Computed values

Within r2SCAN, the neutral V$_{N}$ defect (site 3 of 4) in InSc$_{3}$N$_{4}$ (indium scandium nitride) [Pmm2] (32-atom simulation cell) (remark: doubtful) is found to have a total spin magnetic moment of the cell of 0.191 μ_B and a largest local spin magnetic moment μ$_{spin}$ of 0.010 μ_B.